First-principles data

HSE gives a H–Si defect pair (Hᵢ–Si_N) in beta-trisilicon tetranitride in P6₃/m, hexagonal (N site surrounded by 3 Si atoms averaging 1.74 Å away, m_tot(q = -1) = 1 μB, m_tot(q = -2) = 0 μB, q = -1 not in its ground-state configuration) (remark: one charge is never the lowest (negative U); the pair isn't bound at some charges; from an extrapolated curve; such barriers missed their lab check, and real ones can be far lower) a classical capture barrier from the configuration-coordinate curves (hole capture at charge -2) of 2.45 eV.
harmonic transition-state theory on rev-vdW-DF2 predicts that CHNH(a) → HCN(a) + H(a) on the Al-terminated (101̄1) face of Ni₂Al₃ (remark: this method missed its lab check on barriers) has a log10 of the forward rate constant in s⁻¹ (200 °C) of -4.2, a log10 of the forward rate constant in s⁻¹ (300 °C) of -1.1, a log10 of the forward rate constant in s⁻¹ (400 °C) of 1.1 and a log10 of the backward rate constant in s⁻¹ (300 °C, per site at unit coverages) of -1.0.
RPBE on rescaled r²SCAN geometries predicts that interstitial O paired with F sitting off-centre in the Ru vacancy in ruthenium monoaluminide in Pm3̄m, cubic (CsCl type structure, 108-site supercell, 5.41 Å apart, sharing no host neighbours, F beside 2 Al, O beside 2 Al and 1 Ru) (remark: not checked against measurements; may include binding to the vacancy beside F) has a binding energy (positive if they attract) of 0.006 eV.
r²SCAN+rVV10 gives the Mo(CO)₆/monoclinic HfO₂(001) adsorption system, bare surface (molecularly adsorbed at 0.95 per nm²) (remark: the surface is metastable, as it has a lower form; a bond of the surface opens) a shortest bond from adsorbate O to surface Hf of 2.08 Å, a shortest bond from adsorbate C to surface O of 1.27 Å, a largest change in C-O bond length on adsorption of 0.228 Å and a largest change in Mo-C bond length on adsorption of 0.133 Å.
r²SCAN gives an As vacancy with 2 added F near the interface of Al₂O₃ on As-terminated GaAs(001) (0.7 Å deep in GaAs, interface 1, top As-terminated GaAs(001)/Al₂O₃ interface) (remark: one site in one model; includes a wider rearrangement of the stack; the defect moves or rebonds away from this site; the same calculation in HSE06 missed its lab check) a transition level above valence band of GaAs (+1/-1) of 0.68 eV.
harmonic transition-state theory on r²SCAN+rVV10//rev-vdW-DF2 predicts that SiH₄* dissociation into SiH₃* and H* on the Si-terminated (112) surface of tetragonal WSi₂ with 6.4 preadsorbed Br atoms per nm² (1.24 nm² surface supercell) (remark: the same calculation in rev-vdW-DF2 missed its lab check on clean surfaces' barriers; the surface itself rearranges; the layer has a lower arrangement that the search missed) has a log10 of the forward rate constant in s⁻¹ (200 °C) of 2.5, a log10 of the forward rate constant in s⁻¹ (300 °C) of 4.0 and a log10 of the forward rate constant in s⁻¹ (400 °C) of 5.1.
HSE06 on r²SCAN geometries predicts that an O atom (bonded to 2 Ga and 2 Zn; 2.61 Å from the defect) at an O vacancy holding two H (charge +2; as one H on metal and a hydroxyl; the missing O was bonded to 2 Ga and 2 Zn; nearest metals Zn at 1.5 Å, Ga at 1.9 Å, Zn at 2.2 Å, Ga at 2.3 Å and Ga at 3.3 Å) in amorphous multicomponent oxide with In, Ga and Zn cations in a mole ratio of 1:3:2 (remark: such values missed their lab check; a learned potential made the glass) has a quadrupole coupling C_Q of ¹⁷O of 1.88 MHz.
rev-vdW-DF2 gives the reaction MoH2Cp2* → MoHCp2* + H* on Mo(321) precovered with 10.8 NH per nm² (1.67 nm² surface supercell) (remark: this method missed its lab check on clean surfaces' barriers; a pose with a barely broken bond is lower; an adsorbed state may be short-lived; no saddle, as the path falls straight to the products) an energy of the proposed path's top above the adsorbed reactant of 0.16 eV.
rev-vdW-DF2 predicts that an ordered monolayer of the thiol C7H8S (R-SH → RS* + H*, R = benzyl, H* on a surface anion) on bare rutile TiO₂(110) (surface density 3.49 molecules per nm², 2 in each cell) (remark: sensitive to the slab's thickness; protons moved, so the layer isn't quite the equation's product) has a mean number of bonds to the surface of 1 per molecule and a mean bond length from the molecule's S to the surface's Ti of 2.61 Å.
DFT-LDA predicts that a (001)-stacked superlattice of perovskite-structured BaTiO₃ and BaSnO₃ (3 and 1 cation planes in turn, stress-free, space group Amm2, pseudocubic axes a ≤ b, single domain at 0 K and fixed strain) (remark: the same calculation in r2SCAN+rVV10 missed its lab check; the cell is polar, so this may be a frozen ferroelectric's response; its symmetry isn't settled) has a permittivity between fields of ±1 MV/cm (normal to the layers) of 50.8, a polarization induced by 1 MV/cm (normal to the layers) of 4.41 μC/cm² and an energy density stored at 1 MV/cm (normal to the layers) of 2.18 J/cm³.
r²SCAN ΔSCF on HSE06 geometries predicts that an O atom (bonded to 2 In at 2.06 to 2.32 Å and 1 Hf at 2.21 Å; 2.3 Å from the defect's centre; 1.2 Å into the amorphous In2O3 from the interface) at an O vacancy with 2 N in place of 2 O beside it (charge +2; 0.6 Å into the amorphous In2O3 from the interface) in a stack of a-HfO₂ on a-In₂O₃ (remark: atoms' shifts narrowly missed their lab check; one small model of the interface; includes a wider rearrangement of the stack) has a core-level O 1s binding-energy shift (relative to the mean line inside the amorphous In2O3 without the defect) of 0.34 eV.
DD-r²SCAN predicts that a F-on-As substitution in zinc-blende gallium monoarsenide (spin magnetic moments of 0 and 1 μB in charge states +2 and +1, respectively) (remark: one charge is never the lowest (negative U)) has a transition level above valence band (+2/+1) of 0.71 eV and a transition level below conduction band (+2/+1) of 0.63 eV.
PBE0-D3(BJ) on r²SCAN+rVV10 geometries gives the reaction Si-C + H2 → Si-H + H-C of one molecule with one Si-C bond in hydrogenated amorphous silicon carbon nitride (SiCN:H) with 21 at.% H (model composition Si₄₆N₃₂C₂₆H₂₈) (single site chosen for a low-energy transition state: bond length 2.09 Å, Si under attack with 2 N and 2 C neighbors, departing C with 1 H and 3 Si neighbors and angles to the bond of 101°, 111° and 129°) (remark: the same calculation in r2SCAN+rVV10 missed its lab check on reaction energies; the glass is a bond-switching model; this glass's gap and easiest reactions may be those of defects) a reaction energy (from the free gas and the empty glass, negative if favourable) of -0.77 eV.
GGA-PBEsol gives the band of the skeletal bend at N bonded to two C and two Ga (mixed with the skeletal bend at Ga bonded to four N; rock of CH3 bonded to N; the higher in wavenumber of 2 such; one mode per cell) at the reacting site after the step Hf(NMe2)4 → Hf(NMe2)3* + NMe2* on GaN(101̄0) (bare) (1.0 nm² supercell) (remark: not checked against measurements; the product may have lower forms) an infrared intensity (per cell, field normal to the surface) of 0.1 km/mol.
HSE predicts that Bi on Si's site next to a vacancy of Si in diamond cubic Si in Fd-3m (charge +1, spin 1, about Cs symmetry, nucleus: Si with 4 Si at 2.36 Å, 5.92 Å from the atom with the most spin, mean of 2 alike) (remark: the ground state is unsure) has a net spin on the atom (in its Voronoi cell) of 0.016 electrons, a net s spin on the atom (in its PAW sphere) of 0.001 electrons and a net p spin on the atom (in its PAW sphere) of 0.007 electrons.
TASK gives interstitial H near the Si₃N₄/Al₀.₂₅Ga₀.₇₅N interfaces on both polar faces (a-Si₃N₄ on N-face Al₀.₂₅Ga₀.₇₅N(0001̄), interface 2, 0.1 Å into the Si₃N₄, q = +1: bonded to 1 N, q = -1: bonded to 1 Si) (remark: one site in one model; a metastable level in HSE06; the H stays a proton, with its electrons on the stack's own atoms; the same calculation in HSE06 missed its lab check) a transition level above valence band of Al0.25Ga0.75N (+1/0) of 3.57 eV and a transition level above valence band of Al0.25Ga0.75N (0/-1) of 2.05 eV.
LAK ΔSCF on r²SCAN geometries gives a Ga atom (neighbours O at 1.77, 1.82 and 1.88 Å; H at 1.60 Å; nearest metal Zn at 2.93 Å; 1.59 Å from the defect) at an O vacancy holding one H (charge +1; as H on metal; the missing O was bonded to 2 Ga and 1 Zn; nearest metals Ga at 1.6 Å, Ga at 2.0 Å, Zn at 2.5 Å, Zn at 3.1 Å and Zn at 3.3 Å) in non-crystalline Ga-Zn oxide of metal composition Ga:Zn = 1:1 (remark: not checked against measurements; a learned potential made the glass; without the cell's charged background, about 0.2 eV higher per unit of positive charge) a core-level Ga 2p binding-energy shift (relative to its element's mean in the defect-free film) of 0.23 eV.
PBEsol on rescaled r²SCAN geometries gives a free-standing [100] nanowire (d = 0.76 nm) of AlSc in Pm3̄m, cubic (Al₄Sc₄ per period, 8 atoms in total) a largest atomic magnetic moment of 0.15 μB, a lowest atomic magnetic moment (negative if opposed to the largest) of 0.00 μB and a net sum of the atomic magnetic moments (per 8-atom cell) of 0.45 μB.
PBEsol on r²SCAN geometries predicts that substitutional Li on the Hf site in amorphous Hf₄₁Si₁₁N₄₈ (mean across local environments, one per site) (remark: not checked against measurements; a learned potential made the glass; sites were chosen for an easy hop of the host's atom) has a binding energy to a neighbouring Hf vacancy (positive if they attract) of -0.70 eV, a barrier to hop into a neighbouring Hf vacancy of 0.20 eV and an activation energy of the vacancy hop relative to Hf's own (barrier difference less binding) of -1.07 eV.
PBEsol ΔSCF on r²SCAN+rVV10 geometries predicts that a C atom (bonded to 3 H and Si; one of 6 alike) of intact adsorbed SiMe3(NHSiMe3) on pristine (010) facet of Pnma NiSi (smallest lattice constant b) (0.44 nm⁻² coverage) (remark: its lab check passed, but had no case like this; the thin slab distorts; the surface is metastable, as it has a lower form; at best metastable, as a reacted form is lower) has a core-level C 1s binding energy (from the Fermi level, calibrated to one measured line) of 284.09 eV.
r²SCAN gives Brᵢ migration in iridium monosilicide in Pnma, orthorhombic (resting configuration: Br on an Si site, Si pushed out, highest-energy saddle for in-plane (001) diffusion, Br bonded to 3 Ir and 3 Si, Si atoms shifted from lattice positions) (remark: rough, from a coarse k-mesh) a relaxation volume of 28.5 Å³.
harmonic transition-state theory on rev-vdW-DF2 predicts that the dissociation of adsorbed HCHO into adsorbed HCO and H on CO-precovered Ir(111) (7.8 CO per nm²) (1.03 nm² surface supercell) (remark: this method missed its lab check on clean surfaces' barriers; the layer rearranges into a higher form than its reference, and a lower one may exist; the saddle is mainly another motion than the bond's breaking) has a log10 of the forward rate constant in s⁻¹ (200 °C) of 11.3, a log10 of the forward rate constant in s⁻¹ (300 °C) of 11.5, a log10 of the forward rate constant in s⁻¹ (400 °C) of 11.7 and a log10 of the backward rate constant in s⁻¹ (300 °C, per site at unit coverages) of 6.0.
harmonic transition-state theory on r²SCAN+rVV10//rev-vdW-DF2 gives the reaction RhCl3* → RhCl2* + Cl* on Si-terminated MnP-type RhSi(011) (axes b < a < c) precovered with 7.6 Cl per nm² (1.58 nm² surface supercell) (remark: the same calculation in rev-vdW-DF2 missed its lab check on clean surfaces' barriers; the layer rearranges into a higher form than its reference, and a lower one may exist; an adsorbed state may be short-lived; may be too fast, as any rise to the separated fragments isn't counted) a log10 of the forward rate constant in s⁻¹ (200 °C) of 10.7, a log10 of the forward rate constant in s⁻¹ (300 °C) of 11.1 and a log10 of the forward rate constant in s⁻¹ (400 °C) of 11.3.
HSE06 ΔSCF predicts that a Si atom (bonded to 1 O at 1.66 Å and 3 Si at 2.41 to 2.47 Å; 1.4 Å from the defect's centre; 0.6 Å into the Si from the interface) at an O vacancy (charge 0; 0.1 Å into the Si from the interface) in a stack of Si(001)–Si₂N₂O interface (remark: atoms' shifts narrowly missed their lab check; one small model of the interface; the frozen core made Si's shifts 12% too large in test molecules) has a core-level Si 2p binding-energy shift (relative to the mean line inside the Si without the defect) of 1.55 eV.